Simulation summary

Q: What does PBEsol on HSE06 geometries give for the mean line of the regular N atoms inside the GaN in a stack of HfO2 on GaN(0001) (remark: one small model of the interface)?
A: The standard deviation over atoms of the initial-state N 1s shift is 0.05 eV.

Task: estimate the PBEsol on r²SCAN geometries result for the mean line of the regular N atoms inside the electrode in a stack of monoclinic HfO<sub>2</sub>(001) sandwiched between TiN(111) electrodes (remark: one small model of the interface).
Answer: standard deviation over atoms of the initial-state N 1s shift 0.04 eV

Task: estimate the PBEsol on HSE06+D3(BJ) geometries result for the mean line of the regular N atoms inside the h-BN in a stack of h-BN on monolayer WSe2 (remark: one small model of the interface).
Answer: standard deviation over atoms of the initial-state N 1s shift 0.00 eV

Q: What does PBEsol on r²SCAN geometries give for the mean line of the regular N atoms inside the electrode in a stack of amorphous ZrO2 between TiN(001) electrodes (remark: one small model of the interface; the stack has a lower, rebuilt form)?
A: The standard deviation over atoms of the initial-state N 1s shift is 0.03 eV.

Task: estimate the PBEsol on HSE06 geometries result for the mean line of the regular N atoms inside the amorphous Si3N4 in a stack of Si<sub>3</sub>N<sub>4</sub> on polar GaN surfaces (remark: one small model of the interface).
Answer: standard deviation over atoms of the initial-state N 1s shift 0.32 eV

Task: estimate the PBEsol on r²SCAN geometries result for the mean line of the regular N atoms inside the electrode in a stack of amorphous SiO2 between TaN(001) electrodes with 4.0 more O per nm² (remark: one small model of the interface).
Answer: standard deviation over atoms of the initial-state N 1s shift 0.08 eV